RbEu2Nb3O10 (No. 123)
functional: PBE+U
net magnetic moment μ: 0.87 Bohr magnetons per atom